Simulation summary

formula & symmetry & case & method & remark & result \\
\hline
reaction NbBr5(g) + SiHCl3(g) → Nb(SiCl3)Br4(g) + HBr(g) & - & - & r2SCAN-D4//ωB97X-D3(BJ) & not checked against measurements; an atom bridges the metal and another atom in the product & reaction enthalpy at 298 K 105.8 kJ/mol \\
(001)-oriented monoclinic HfO2 on amorphous SiO2 & - & O atom (bonded to 2 Si at 1.62 to 1.63 Å with an angle of 146°; 4.3 Å from the defect's centre; 3.6 Å into the amorphous SiO2 from the interface) at an O vacancy (charge +2; 6.2 Å into the amorphous SiO2 from the interface) in a stack & PBEsol ΔSCF on HSE06 geometries & atoms' shifts narrowly missed their lab check; one small model of the interface; includes a wider rearrangement of the stack; atoms move off their sites & final-state (screening) part of the O 1s shift (relative to the same atom without the defect) 0.18 eV \\
non-crystalline In–Ga–Zn oxide with [In]:[Ga]:[Zn] = 2:1:2 & - & Zn atom (bonded to 4 O at 1.90 to 2.17 Å), sample 7, generated by quenching, no defect introduced & r2SCAN with semicore states & such values missed their lab check; a learned potential made the glass & quadrupole coupling C_Q of ⁶⁷Zn 20.7 MHz \\
amorphous Ga2O3 & - & Ga atom (with a share of the trapped electrons; neighbours O at 1.94, 1.97, 2.01 and 2.04 Å; nearest metal Ga at 2.52 Å; 1.43 Å from the defect) at an O vacancy (charge 0; the missing O was bonded to 3 Ga; nearest metals Ga at 1.4 Å, Ga at 1.7 Å, Ga at 2.3 Å, Ga at 3.3 Å and Ga at 3.4 Å) & LAK on r2SCAN geometries & such values missed their lab check; a learned potential made the glass; includes a lasting rearrangement of the glass & quadrupole coupling C_Q of ⁷¹Ga -18.4 MHz; field-gradient asymmetry η 0.80 \\
ordered In0.25Al0.75P & P-43m & lanthanum-for-aluminum substitution (La_Al), ordered alloy, chemical potentials referenced to the elemental phases & HSE06 & a hybrid suits this metal reservoir poorly; not checked against measurements & formation energy with Fermi level in mid gap 0.23 eV; most stable charge with Fermi level in mid gap 0.00 e; formation energy with Fermi level at valence band top (charge +1) 0.18 eV; formation energy with Fermi level at valence band top (charge 0) 0.23 eV \\
diamond-cubic Ge & Fd-3m & Bi on Ge's site next to a vacancy of Ge, in its lowest form at each charge & HSE06 & the spin is unsure & transition level above valence band (0/-1) 0.17 eV; pressure coefficient of the transition level's height above the valence band (0/-1) -6 meV/GPa; pressure coefficient of the transition level's depth below the conduction band (0/-1) 57 meV/GPa \\
non-crystalline In–Ga–Zn oxide with [In]:[Ga]:[Zn] = 3:1:1 & - & O atom (bonded to 3 In and 1 Ga; 3.09 Å from the defect) at an O vacancy (charge +2; the missing O was bonded to 1 In, 1 Ga and 1 Zn; nearest metals In at 2.1 Å, Ga at 2.1 Å, Zn at 2.4 Å, In at 3.2 Å and Ga at 3.3 Å) & r²SCAN & not checked against measurements; a learned potential made the glass; without the cell's charged background, about 0.2 eV higher per unit of positive charge; with the core hole its sign may differ & initial-state O 1s binding-energy shift (relative to its element's mean in the defect-free film) 0.51 eV; initial-state O 1s binding-energy shift (relative to the same atom without the defect) -0.01 eV \\
tetragonal (P42/nmc) ZrO2 with Al on 6.25% of the cation sites and Cl on 3.12% of the anion sites & - & stress-free, one quasi-random Zr30Al2O62Cl2 cell & r2SCAN+rVV10 & this method missed its lab check & mean static permittivity (at fixed strain) 49.2; lowest principal static permittivity (at fixed strain) 18.0; middle principal static permittivity (at fixed strain) 62.5; highest principal static permittivity (at fixed strain) 66.9 \\
wurtzite GaN & - & osmium-for-gallium substitution (Os_Ga), ground-state structure at each charge state q & HSEsol & not checked against measurements & relaxation volume (charge +1, Fermi level at the valence band top) 3.6 Å³; relaxation volume (charge +1, Fermi level at the conduction band bottom) 9.4 Å³; slope of the formation energy with tensile biaxial strain in the (001) plane (charge +1, Fermi level at the valence band top) -128 meV/%; slope of the formation energy with tensile strain under uniaxial stress along [100] (charge +1, Fermi level at the valence band top) -43 meV/% \\
bare (110)-oriented Mo & - & band of the bend of CH bonded to two C and Co (the 2nd highest in wavenumber of 6 such; one mode per cell) at the reacting site after the step CoCp(CO)2 → Co(C5H5)(CO)* + CO*, 1.1 nm² surface cell & r2SCAN+rVV10 & not checked against measurements; the product may have lower forms & infrared intensity (per cell, field normal to the surface) 0.0 km/mol \\
a-In-Zn-O (cation ratio In:Zn = 1:5) & - & O atom (bonded to 2 In and 2 Zn; 3.18 Å from the defect) at interstitial H (charge +1; as a hydroxyl; nearest metals Zn at 2.2 Å, Zn at 2.4 Å, Zn at 2.5 Å, Zn at 2.6 Å and Zn at 3.0 Å) & r²SCAN & such values missed their lab check; a learned potential made the glass; includes a lasting rearrangement of the glass & quadrupole coupling C_Q of ¹⁷O 2.50 MHz; field-gradient asymmetry η 0.49 \\
non-crystalline In–Ga–Zn oxide with [In]:[Ga]:[Zn] = 2:3:1 & - & O atom (neighbours Ga at 1.86 Å (which has 4 O), In at 2.12 Å (6 O), In at 2.30 Å (6 O), Zn at 2.39 Å (5 O)), defect-free, melt-quenched sample 4, broadened by 1 eV, energy scale aligned to the experimental peak of ZnO & r2SCAN with half a core hole & not checked against measurements; a learned potential made the glass & peak cross-section of the O K-edge absorption (1st of 3 peaks) 0.91 Mb; peak cross-section of the O K-edge absorption (2nd of 3 peaks) 1.13 Mb; peak cross-section of the O K-edge absorption (3rd of 3 peaks) 0.78 Mb \\